Computed values

When the etch step *TiCl + *Cl → TiCl2(g) (the Ti is an adatom, and takes Cl from the terrace) on (0001) surface of titanium carrying 0.8 Cl per nm² on the terrace (1.19 nm² supercell) is calculated with r2SCAN+rVV10 (remark: r2SCAN+rVV10's magnetism here may be an artefact; the saddle may be that of another motion), the Ti-Cl separation at the saddle point (bond formed in the reaction) is 3.90 Å, the length of the shortest of 3 scissile Ti-Cl bonds in the transition-state geometry is 2.45 Å, the length of the longest of 3 scissile Ti-Cl bonds in the transition-state geometry is 3.15 Å and the lower bound on ν‡, the imaginary frequency at the saddle point is 70 cm^-1.

We ran r2SCAN+rVV10 on the etch step *TiF2 + HCl(g) → *TiF2-Cl + H (on 1 F) (HCl splitting its H-Cl bond) on fluorinated anatase TiO2(101), with 5.2 terminal F and 5.2 bridging F per nm² (cell area 1.16 nm²) and found that its Ti-Cl distance at the transition state (a bond that the reaction forms) is 2.62 Å, its scissile Cl–H bond length in the transition structure is 1.43 Å and its ν_imag(TS) (lower bound) is 420 cm^-1.

When the etch step *Ti + *OH + HCl(g) → *Ti-Cl + H2O(g) (HCl turning OH into H2O) on TiN(111), with a full layer of O in the places of the next N, and H on one O in three (0.93 nm² supercell) is calculated with r2SCAN+rVV10 (remark: a structure isn't fully relaxed), the Ti-Cl separation at the saddle point (bond formed in the reaction) is 2.41 Å, the O-H separation at the saddle point (bond formed in the reaction) is 0.98 Å, the r(Cl-H) at the TS, bond broken is 2.75 Å, the length of the shortest of 3 scissile O-Ti bonds in the transition-state geometry is 2.33 Å, the length of the longest of 3 scissile O-Ti bonds in the transition-state geometry is 2.75 Å and the lower bound on ν‡, the imaginary frequency at the saddle point is 89 cm^-1.